First-principles data

PET-OMat-S (machine-learned potential) predicts that Ru2Ir3Si10 (I4/mmm) has an energy of formation of -0.42 eV per atom.

PBEsol predicts that ordered Sn0.5Si0.5Sb (P4/mmm) has an energy of formation of 0.25 eV per atom.

EAM (force field) predicts that PtPdNi2 (I-4m2) has a lowest optical phonon at the zone centre (negative if imaginary) of 140.4 cm⁻¹.

LDA predicts that Na2TaNbO6 (R3) (remark: doubtful: it includes the strain energy of another functional's geometry) has an energy of formation of -2.88 eV per atom.

PET-MAD-S 1.6+D3(BJ) (machine-learned potential) predicts that AsSbSeTe2 (Cm) has a lowest optical phonon at the zone centre (negative if imaginary) of 31.81 cm⁻¹.

PET-MAD-S 1.6 (machine-learned potential) gives CsCl-type ruthenium monosilicide (-1% uniaxial strain along [110]) a lowest optical phonon at the zone centre (negative if imaginary) of 234.5 cm⁻¹.

PBE gives In3GaP4 (P-4m2) a lattice constant a of 4.128 Å, a lattice constant c of 11.72 Å, a density of 4.472 g/cm³, a mean distance to the nearest neighbour of 2.515 Å, a shortest distance from P to its first shell of neighbours of 2.437 Å and a longest distance from P to its first shell of neighbours of 2.569 Å.

PET-OMat-S (machine-learned potential) gives KNaH4N2 (Pm) (at 3 GPa) a volume of 10.8 Å³ per atom.